First-principles data

Formula & Symmetry & System & Functional & Remark & E$_f$ [eV/atom] & expt. \\
\hline
Mo3ReS8 & P-6m2, no. 187 & - & r2SCAN+D3(BJ) & - & -0.9 & - \\
orthorhombic TlF & Pbcm & - & LDA & doubtful: it includes the strain energy of another functional's geometry & -1.8 & formation enthalpy = -327 kJ/mol (orthorhombic, 298 K) \\
monoclinic VAg & P2$_1$/m & - & mBEEF & doubtful: it includes the strain energy of another functional's geometry & 0.2 & - \\
GdYSb2 & R-3m & - & PET-OMat-S (machine-learned potential) & - & -1.2 & - \\
monoclinic MoCuCo & P2$_1$/m & - & MACE-MPA-0 (machine-learned potential) & - & 0.2 & - \\
hexagonal GaNbCN & P$\bar{6}$m2 & - & rVV10 & doubtful: it includes the strain energy of another functional's geometry & 0.0 & - \\
hexagonal Cr$_4$MoN$_3$ & P6$_3$/mmc & - & r2SCAN & not the ground state; doubtful & -0.4 & - \\
Pu2Au2In & P4/mbm & - & PET-OMat-S (machine-learned potential) & not the ground state & -0.5 & - \\
CaRhPtSi2 & I-4m2 & - & SevenNet-l3i5 (machine-learned potential) & - & -0.9 & - \\
tetragonal SrCuIn$_3$ & I4mm & - & LDA & doubtful: it includes the strain energy of another functional's geometry & -0.3 & - \\
tetragonal HfRu$_2$Cu & P4/mmm & - & RPA@r2SCAN & - & -0.2 & - \\
Cd4Sb2Se & I4/mmm & - & r2SCAN & - & 0.1 & - \\
monoclinic PbSn$_5$Se$_6$ & C2/m & - & PET-OMAD-S (machine-learned potential) & - & -0.5 & - \\
Pd4Cu3Ga & Cmmm & Cmmm order with 42% unlike pairs & LDA & doubtful: it includes the strain energy of another functional's geometry & -0.3 & - \\
trigonal SrRuTeO$_6$ & P312 & - & PBEsol & - & -1.6 & - \\
monoclinic TaNb$_4$VC$_3$ & Cm & - & optB88-vdW & doubtful: it includes the strain energy of another functional's geometry & -0.5 & - \\
rhombohedral Mg$_3$HgZnSe$_5$ & R3m & - & vdW-DF-C09 & doubtful: it includes the strain energy of another functional's geometry & -0.9 & - \\
tetragonal Rh$_2$CoAl$_3$ & P4/mmm & - & MACE-MPA-0 (machine-learned potential) & - & -0.9 & - \\
cubic GeHf$_5$N$_8$ & F$\bar{4}$3m & - & AM05 & doubtful: it includes the strain energy of another functional's geometry & -1.3 & - \\
BaSrPt2Si2 & P-6m2 & - & OFR2 & doubtful: it includes the strain energy of another functional's geometry & -0.9 & - \\
trigonal Ca$_2$PbCl$_6$ & P$\bar{3}$1m & - & PBEsol+D3(BJ) & - & -2.2 & - \\
orthorhombic NbCoNiCu & Pmmm & - & RPA@r2SCAN & doubtful: it includes the strain energy of another functional's geometry & 0.0 & - \\
CoAg3Cu4 & P2/m & - & SevenNet-0 (machine-learned potential) & - & 0.2 & - \\
trigonal Ti$_2$Sn$_3$S$_4$Se$_6$ & P3m1 & - & r2SCAN+D3(BJ) & - & -0.8 & - \\
tetragonal Ti$_3$Pt$_4$Bi$_4$ & I$\bar{4}$2m & - & WC & doubtful: it includes the strain energy of another functional's geometry & -0.5 & - \\
PbHg2MgTe4 & R3m & - & LDA & - & -0.3 & - \\
monoclinic MoPt$_2$Se$_4$STe & Cm & - & r2SCAN & - & -0.3 & - \\
trigonal Nb$_3$ZrBi$_2$P$_2$ & P3m1 & - & PET-OMat-S (machine-learned potential) & - & -0.5 & - \\
monoclinic TiWIrCu & Pm & - & HSE06 & doubtful: it includes the strain energy of another functional's geometry & -0.2 & - \\
orthorhombic CaPdIn$_4$ & Cmcm & - & r2SCAN & - & -0.5 & - \\
tetragonal Ba$_2$SnGeO$_6$ & P4/mmm & - & r2SCAN+rVV10 & - & -2.5 & - \\
trigonal TiNiCuAl & P$\bar{3}$m1 & - & r2SCAN & - & -0.4 & - \\